First-principles data

* bare TiN(100) surface versus an amorphous SiO2 surface with 4.1 OH per nm², initial uptake of tricarbonyl(1,3-cyclohexadiene)ruthenium with no inhibitor, precursor partial pressure 10 Pa: transition-state theory on r2SCAN+rVV10 (no better than guessing on published processes) (remark: this method missed its lab check on sticking probabilities; first steps on ideal surfaces, not a film's selectivity; one patch of a glass that a learned potential made; the limits are for a further step that takes 1 s or no time; the slab has a lower form; this approach missed its lab check on selectivity; uptake on SiO2 may be too low; uptake on TiN(100) may be too high) lower limit of log10 of the uptake rate on TiN(100) over that on SiO2 (150 °C) 3.9, lower limit of log10 of the uptake rate on TiN(100) over that on SiO2 (250 °C) 3.2, lower limit of log10 of the uptake rate on TiN(100) over that on SiO2 (350 °C) 2.7, upper limit of log10 of the uptake rate on TiN(100) over that on SiO2 (150 °C) 11.7, upper limit of log10 of the uptake rate on TiN(100) over that on SiO2 (250 °C) 13.5, upper limit of log10 of the uptake rate on TiN(100) over that on SiO2 (350 °C) 11.9